BaIr2P2 (space group C2/c) by r2SCAN meta-GGA => ρ × λ (worst axis) 58.7 ×10⁻¹⁶ Ω m²
Ti4TaMn5 (space group P4/mmm) by r2SCAN meta-GGA => ρ × λ (worst axis) 27.2 ×10⁻¹⁶ Ω m², current spin polarisation P -39 %
TiMoAl6 (space group P4/mmm) by r2SCAN meta-GGA => ρ × λ (worst axis) 47.0 ×10⁻¹⁶ Ω m²
HfGa2Al6 (space group C2/m) by r2SCAN meta-GGA => ρ × λ (worst axis) 17.0 ×10⁻¹⁶ Ω m²
V3Ru4Ge (space group Pmmm) by r2SCAN meta-GGA => ρ × λ (worst axis) 25.5 ×10⁻¹⁶ Ω m², current spin polarisation P 42 %
UBiSb (space group P4/nmm) by r²SCAN+rVV10 => ρ × λ (worst axis) 93.7 ×10⁻¹⁶ Ω m²
ordered Sr1.5Ca0.5Pt (space group C2/m) by r2SCAN meta-GGA => ρ × λ (worst axis) 60.6 ×10⁻¹⁶ Ω m²
Y4AsPSe2 (space group P2/m) by r2SCAN meta-GGA => ρ × λ (worst axis) 23.7 ×10⁻¹⁶ Ω m²
Hf3Au4Si2 (space group P-62m) by r2SCAN meta-GGA => ρ × λ (worst axis) 30.9 ×10⁻¹⁶ Ω m²
CuPt4S8 (space group R-3m) by r2SCAN meta-GGA => ρ × λ (worst axis) 77.4 ×10⁻¹⁶ Ω m²
ScAg4In (space group P6/mmm) by r2SCAN meta-GGA => ρ × λ (worst axis) 18.9 ×10⁻¹⁶ Ω m²
Sc5Zn (space group C2/m) by r2SCAN meta-GGA => ρ × λ (worst axis) 60.8 ×10⁻¹⁶ Ω m²
V2Os3Si2 (space group R3m) by r2SCAN meta-GGA => ρ × λ (worst axis) 590 ×10⁻¹⁶ Ω m²
LaPd6In6 (space group Immm) by r2SCAN meta-GGA => ρ × λ (worst axis) 22.4 ×10⁻¹⁶ Ω m²
Nb2Rh3Pt3 (space group Pmmm) by r2SCAN meta-GGA => ρ × λ (worst axis) 19.1 ×10⁻¹⁶ Ω m²
ZrSnBi (space group P4/nmm) by r²SCAN+rVV10 => ρ × λ (worst axis) 54.2 ×10⁻¹⁶ Ω m²